Computed values

* Mo_4/GaN(10-10) (clean surface), unreacted with the surface: HSE06+D3(BJ)//r2SCAN+rVV10 (remark: the same calculation in r2SCAN+rVV10 missed its lab check; rests on an intact structure that is metastable against reacting with the surface; the program warned about an electronic state) energy of the heaped or upright form less the flat-lying form 0.63 eV